AsIn3P2(11-20) surface in #156, 6.3 Å film | DFT-PBE (remark: doubtful: it includes the strain energy of another functional's geometry) | specific surface energy: 0.6 J m-2
Ca-Mg-Ni compound CaMgNi4 in #216 | DFT-PBE | near-Fermi-level density of states (DOS, window half-width ≈ 0.4 eV): 0.901 states/eV per atom